Calculated properties

| crystal | functional | remark | result |
|---|---|---|---|
| VP in contact with 4H-SiC(0001̄) | r²SCAN with HSE06 band edges | this method failed its lab check | electron barrier height 0.98 eV; hole barrier height 2.16 eV |
| rock salt-type NaCl(001)/Pt(111) interface | r²SCAN+rVV10 | this method failed a lab check: a work of adhesion's change between two substrates | interfacial cleavage energy 0.54 J m-2; work of adhesion (capped at twice the metal surface energy) 0.54 J m-2; angle of contact 138 deg |
| Al₃Ta on top of a-HfO₂ | r²SCAN with HSE06 band edges | a learned potential made the glass; doubtful | hole barrier height 4.298 eV |
| orthorhombic YF₃(010)/tetragonal Ca₄P₂O(001) heterojunction | r²SCAN+rVV10 with HSE06 band edges | - | valence band step from Ca₄P₂O to YF₃ -6.50 eV; conduction band step from Ca₄P₂O to YF₃ 1.78 eV |